First-principles data

## Al₃Rh₂Ti (space group P4/mmm, no. 123)
GGA-PBEsol results
bulk modulus: 166 GPa

## Al₂AuPt₃Y₂ (space group P3m1, no. 156)
PET-OMat-S (machine-learned potential) results
bulk modulus: 120 GPa